DFT results

According to PBEsol on r2SCAN geometries, Sb_W in a-Ta40W35Si25 (mean over sites) (remark: not checked against measurements; a learned potential made the glass; only 1 site gave a value; sites were chosen for an easy hop of the host's atom) has a binding energy to a neighboring W vacancy (positive = attractive) of 0.27 eV.